Simulation summary

Within r2SCAN+D3(BJ), ZnInGaTeS3 (P1) is found to have a formation energy referenced to the I4̄ phases of ZnInGaTe₄ and ZnInGaS₄ of 25.57 meV/atom.